Computed values

crystal; symmetry; method; result
TiSi₂C₃; R3m; GGA-PBE; calculated direct band gap 1.45 eV
stannane; I4/mmm; rev-vdW-DF2; "density ρ 3.51 g cm⁻³; energy above the convex hull of competing phases 417 meV per atom"
BiMn₂O₂(PO₄); Cmcm; r2SCAN+U; volume per atom 13.4 A^3/atom
BaZn₂F₆; P6₃/mcm; DD-r2SCANH with spin-orbit coupling; excess of the smallest direct bandgap over the fundamental bandgap at the DD-r2SCANH level 0.12 eV